Simulation summary

HfMoN$_2$ in P$\bar{6}$m2, +0.8% uniaxial strain along [1-100] | PBEsol | cell parameter a 3.621 Å | lattice parameter c 4.382 Å | ρ 10.16 g cm⁻³ | mean nearest-neighbour (NN) spacing 2.082 Å | shortest center-to-vertex distance in the Hf coordination polyhedron 2.083 Å | maximum first-shell bond length around hafnium 2.191 Å
Al$_2$NP in R3m | MACE-MPA-0 (machine-learned potential) (remark: without LO-TO splitting) | highest phonon wavenumber at q = 0 (without LO–TO splitting) 638 cm-1
ordered AgI$_{0.5}$Br$_{0.5}$ in P4/nmm | GFN1-xTB (tight binding) | atomic volume 27.1 Å^3/atom
AsFTl$_4$ in R$\bar{3}$m, +3% uniaxial strain along [11-20], other dimensions held | PBE (remark: doubtful) | electronic density of states near the Fermi level (within about 0.2 eV) 0.387 states/eV per atom